Calculated properties

Crystal; Symmetry; System; Theory; Remark; Result
Ba2ZnS3; Pnma; -; PBEsol; -; average electron effective mass 0.55 m0
Fe₁₀CoPt; P1̄; -; r2SCAN; -; magnetic moment per atom 2.47 μB per atom
ordered SnS₀.₅Se₀.₅; R3m; -; HISS+SOC; -; theoretical bandgap 0.47 eV
Ba₂LaTaO₆; R3̄; uniaxially strained by +1.5% along [11̄00]; r2SCAN; doubtful; directionally averaged hole effective mass (harmonic mean) 1.655 m0
RuCo₃GeSi₃; R3; -; PBEsol; -; "unit-cell edge length a 6.353 Å; unit-cell parameter c 7.932 Å; theoretical density 7.810 g/cm^3; nearest-neighbor distance averaged over all atoms 2.330 Å"
Ti₃VWN₅; R3m; -; r2SCAN; -; DOS within ~0.2 eV of E_F 0.492 states/eV per atom
FeCoPd4Ni5; Cm; -; HSE06; -; theoretical bandgap 0.00 eV
LiIO₃ (lithium iodate); P6₃; +2% [0001] uniaxial strain, lateral dimensions fixed; r2SCAN; -; average electron effective mass 0.76 m0
ScV₂; P6/mmm; -; PBEsol; -; compression modulus 126 GPa
TiCoCu₄; F4̄3m; -; MACE-MPA-0 (machine-learned potential); -; formation energy per atom 0.05 eV atom⁻¹
TaWMo₂S₈; P3m1; -; rVV10; -; volume per atom 18.9 Å³ per atom
Pt₂CuZn; I4/mmm; -; PBEsol; -; lowest optical-branch frequency at the BZ center (negative for an imaginary mode) 100.6 cm⁻¹